First-principles data

We ran r²SCAN on InCuAuHf in F-43m, cubic (fixed HfPdCuIn cell) (remark: doubtful) and found that its mean Fermi velocity ⟨vF⟩ is 7.479 10⁵ m/s.
We ran SG4 on TlY2CsS4 in P-6m2, hexagonal and found that its cell volume per atom is 26.4 Å³/atom.
We ran PBEsol+DMFT on In2Fe5Cr in I4/mmm, tetragonal and found that its maximum PM-phase persistent d-shell moment is 2.084 μ_B and its max. instantaneous d moment is 2.466 μ_B.
We ran PET-OMat-S (machine-learned potential) on Cu3PdMg2 in R-3m, rhombohedral and found that its frequency of the lowest Γ-point optical mode (negative values denote imaginary frequencies) is 75.50 cm-1.